DFT results

TlAuCl6 (F-43m, no. 216) by r2SCAN → net magnetic moment 0.00 μB per atom
ScMgAlC2 (P3m1, no. 156) by r2SCAN → net magnetic moment 0.00 μB per atom